Computed values

crystal; space group; system; theory; remark; result
Ba2AuS2Br; R-3m, No. 166; -; BEEF-vdW; -; hole conductivity effective mass (directional harmonic mean) 3.501 m0
VS2H; R3m, No. 160; -; r2SCAN+D3(BJ); -; bulk modulus B_0 60 GPa
Mg4CdTe5; P3m1, No. 156; -; DFT (PBEsol); -; average volume per atom 33.6 Å³ per atom
CsCoCl3; P63/mmc; +1.5% biaxial strain in the (0001) plane; r2SCAN meta-GGA; -; total magnetic moment per atom 0.60 μB/atom
MgSiSe3; C2/c, No. 15; -; B3PW91; -; computed minimum direct band gap 2.825 eV
Sr2Pt4Si3; I-4m2, No. 119; -; PET-OMat-S (machine-learned potential); without LO-TO splitting; highest phonon wavenumber at q = 0 (without LO–TO splitting) 379 cm⁻¹
Mg3GeZn3O7; R3m, No. 160; -; DFT (PBEsol); -; electron effective mass 0.33 m0
MgCd4Zn2Te7; Imm2, No. 44; -; r2SCAN meta-GGA; -; electron effective mass 0.11 m0
Hf4ZrSe8Te2; P3m1, No. 156; at 2 GPa; r2SCAN+rVV10; -; near-Fermi-level density of states (DOS, window half-width ≈ 0.4 eV) 0.161 states/eV per atom
Sn4SSe2Te; P2/m; at 1.5 GPa; r2SCAN meta-GGA; -; "unit cell dimension a 7.338 Å; unit cell dimension b 4.251 Å; unit cell dimension c 7.359 Å; ρ_calc 6.083 g/cm³; average distance from each atom to its closest neighbor 2.968 Å; average distance from the Sn site to its 6 nearest neighbors 3.003 Å"
MgPb3S2SeTe; I4mm, No. 107; uniaxially strained by +0.8% along [110]; MS1; -; "threshold energy for strong absorption (10 per micrometer) 1.605 eV; R(589 nm) 46.33 %; n at 589 nm 4.640; extinction coefficient k at 589 nm 1.665; n at 193 nm 1.256; extinction coefficient k at 193 nm 1.833"
KGeO; I4/mmm, No. 139; -; r2SCAN meta-GGA; -; average volume per atom 22.6 Å³ per atom